Simulation summary

| crystal | space group | functional | largest local moment [μB] | volume magnetization μ0M [T] | magnitude of the spin polarization at the Fermi level [%] | lowest energy among non-FM spin configurations, referenced to FM [meV per magnetic atom] |
|---|---|---|---|---|---|---|
| Co5 Ir3 | No. 15 | r2SCAN meta-GGA | 2.01 | 1.29 | 24 | 86 |